Calculated properties

AuNaTe4 (space group P2/c) | HSE06@PBE | calculated E_g^dir: 1.352 eV
14H-CSi, [11-20] axis strained by +1.6%, remaining dimensions unchanged | GFN1-xTB (tight binding) | calculated band gap E_g: 2.09 eV [experiment: unstrained CSi (4H, P63mc): band gap 3.26 eV (below 5 K)]
Al3Sn (space group #139) | AM05 | density of states N(E) averaged over approximately E_F ± 0.2 eV: 0.434 states/eV per atom
Ge2Mo3Ru3Si (space group #174) | LAK | density of states N(E) averaged over approximately E_F ± 0.2 eV: 0.989 states/eV per atom
AlCuTe2 (space group #38) | r2SCAN+rVV10 | density of states N(E) averaged over approximately E_F ± 0.2 eV: 0.211 states/eV per atom | Fermi-surface average of v_F: 9.179 10⁵ m/s
PdPtNi2O4 (space group C2/m), -1.2% biaxial strain in the (100) plane | DFT (LDA) | V/N: 10.0 Å³ per atom
MgCd3S4 (space group Amm2), -4.5% uniaxial strain along [001] | DFT (LDA) | V/N: 23.2 Å³ per atom
Ge4Si3Sn (space group #160), (10-10)-plane biaxial strain: -1.2% | DFT-PBEsol | density of states N(E) averaged over approximately E_F ± 0.2 eV: 0.048 states/eV per atom | E_strain: 3.200 meV per atom | mean in-plane stress (negative in compression): -1.843 GPa
Al2InSb3 (space group #156), +0.5% [0001] uniaxial strain | DFT-PBEsol | V/N: 31.1 Å³ per atom
C2Co3Mg2Pd3 (space group #115) | DFT-PBEsol | density: 7.793 g cm⁻³ | mean nearest-neighbour distance: 2.097 Å | lattice parameter along the a axis: 3.924 Å | unit-cell edge length c: 7.871 Å | average nearest-neighbor distance at the 2-coordinate Pd site: 1.997 Å
Ga2AlNAs2 (space group Cm) | DFT-r2SCAN | density of states N(E) averaged over approximately E_F ± 0.2 eV: 0.017 states/eV per atom
CNZr2 (space group #166) | DFT (LDA) | density of states N(E) averaged over approximately E_F ± 0.4 eV: 0.259 states/eV per atom